## cleavage of the Sn(NH$_2$)–NH$_2$ bond in gas-phase Sn(NH$_2$)$_2$
ωB97M-V//ωB97X-D3(BJ) results
remark: not checked against measurements
bond dissociation energy at 0 K: 3.22 eV

## amorphous SiO$_2$ with 4.1×10¹⁴ OH/cm², (tert-butylimido)tris(dimethylamido)tantalum adsorbed, 1.45 nm² periodic slab model
transition-state theory on ωB97M-V//r2SCAN+rVV10 results
remark: not checked against measurements; one patch of a glass that a learned potential made; the slab has a lower form
Arrhenius activation energy of molecular desorption (250 °C): 1.30 eV
log10 of the rate constant of molecular desorption in s⁻¹ (150 °C): 4.6
log10 of the rate constant of molecular desorption in s⁻¹ (250 °C): 7.6
log10 of the rate constant of molecular desorption in s⁻¹ (350 °C): 9.6
log10 of the rate constant of molecular desorption in s⁻¹ (450 °C): 11.0

## the reaction Ru(cyclo[C(CH2)CHCHCHCH])* → Ru* + cyclo[C(CH2)CHCHCHCH]* on Ru(0001)
RPBE//rev-vdW-DF2 results
remark: DFT didn't follow the whole path
activation barrier from the adsorbed reactant: 0.91 eV

## gas-phase dissociative ionization e⁻ + Ti(NMe2) → Ti + NMe2⁺ + 2 e⁻
B2GP-PLYP-D3(BJ)//ωB97X-D3(BJ) results
remark: not checked against measurements; a ground state's spin is unsure; the ion is taken intact, though it has a lower isomer
thermochemical threshold energy at 0 K: 11.55 eV

## wurtzite Al$_{0.83}$Sc$_{0.17}$N with 4.17% In on the cation sublattice, zero stress, one Al$_{38}$Sc$_8$In$_2$N$_{48}$ special quasirandom structure (SQS)
LDA results
longitudinal sound speed along c at open circuit: 9.34 km/s

## beta-gallia (C2/m), lithium incorporated on the gallium sublattice, Ga site surrounded by 6 O atoms averaging 2.00 Å away, m$_{tot}$(q = -1) = 1 μB, m$_{tot}$(q = -2) = 0 μB, q = -1 not in its ground-state configuration
HSE results
transition level above valence band (-1/-2): 1.36 eV
transition level below conduction band (-1/-2): 2.85 eV

## near-interface oxygen vacancy in a-HfO$_2$/a-InGaZn$_4$O$_7$, 6.6 Å into the amorphous InGaZn4O7 from interface 2, total charge 0, reaction: the O vacancy + H2 → 2 H on its cations
HISS results
remark: one path at one site in one model; not checked against measurements
forward barrier: 0.88 eV
reverse barrier: 1.66 eV
reaction energy (final less initial state): -0.78 eV

## SiO2 on Si3N4 (model 2), N atom (bonded to 1 H at 1.01 Å and 2 Si at 1.69 to 1.71 Å; 1.0 Å into the amorphous Si3N4 from the interface) in a stack
PBEsol ΔSCF on HSE06 geometries results
remark: atoms' shifts narrowly missed their lab check; one small model of the interface
core-level N 1s binding-energy shift (relative to the mean line inside the amorphous Si3N4): 0.57 eV
initial-state part of the N 1s shift (relative to the mean line inside the amorphous Si3N4): -0.02 eV
final-state (screening) part of the N 1s shift (relative to the mean line inside the amorphous Si3N4): 0.59 eV

## beta-trisilicon tetranitride, lithium incorporated on the silicon sublattice
r²SCAN results
distance from the Li atom to its nearest neighbour, N (charge -2): 1.86 Å
displacement of the Li atom from the lattice site (charge -2): 0.08 Å
distance from the Li atom to its nearest neighbour, N (charge -3): 1.89 Å
displacement of the Li atom from the lattice site (charge -3): 0.05 Å

## gas-phase reaction Al(C2H5)2Br → AlH(C2H5)Br + C2H4
transition-state theory on ωB97M-V//PBE0-D3(BJ) with Lindemann falloff results
remark: this method missed its lab check on main-group rates
log10 of the rate constant in s⁻¹ (300 °C, in 100 Pa of N2): 0.0

## the reaction CCN* → C2* + N* on Al/Rh-terminated RhAl(110)
RPBE//rev-vdW-DF2 results
remark: not checked against measurements
reaction energy (each species adsorbed separately): 0.43 eV

## β-carborundum, oxygen incorporated on the carbon sublattice, q = +2, without phonon-carrier scattering
HSE06 (partly with r2SCAN force constants) + T-matrix and Boltzmann transport results
remark: the same calculation in r2SCAN missed its lab check on dopants that give free carriers; the defect's scattering is probably a little low; may not be converged in the phonon mesh
threshold defect concentration (lowering the lattice thermal conductivity at 300 K by 10%): 7.2e+18 cm⁻³
threshold defect concentration (lowering the lattice thermal conductivity at 300 K by 50%): 1.5e+20 cm⁻³